Computed values

r2SCAN gives TlAsP2Se6 (space group P21) a mean atomic volume of 28.2 Å³ per atom.